{"compound": "Hf4VC5", "space_group": "I4/mmm, tetragonal", "method": "PET-MAD-S 1.6 (machine-learned potential)", "average volume per atom [Å3/atom]": 11.8}
{"compound": "VNi8", "space_group": "I4/mmm, tetragonal", "method": "r²SCAN", "average volume per atom [Å3/atom]": 10.6}
{"compound": "Ca3Ag3As2Sb", "space_group": "P-62m, hexagonal", "method": "GGA-PBEsol", "average volume per atom [Å3/atom]": 21.6}
{"compound": "ordered Mg0.5Hg0.5O", "space_group": "R-3m, rhombohedral", "method": "DFT-LDA", "average volume per atom [Å3/atom]": 13.0}
{"compound": "La4H3F9", "space_group": "Cm, monoclinic", "method": "GGA-PBEsol", "average volume per atom [Å3/atom]": 13.2}
{"compound": "Ca3Ga2Ge2", "space_group": "Immm, orthorhombic", "method": "GGA-PBEsol", "average volume per atom [Å3/atom]": 23.4}
{"compound": "ordered Cd0.5Hg0.5S", "space_group": "P4/mmm, tetragonal", "method": "MACE-MPA-0 (machine-learned potential)", "average volume per atom [Å3/atom]": 21.5}
{"compound": "WPt3", "space_group": "Pmmn, orthorhombic", "method": "MACE-MPA-0 (machine-learned potential)", "average volume per atom [Å3/atom]": 15.4}